* GaAlSSe2 (Cc), -3% (001) biaxial strain: hybrid DFT (HSE06) (remark: without LO-TO splitting) top zone-centre optical mode 495 cm-1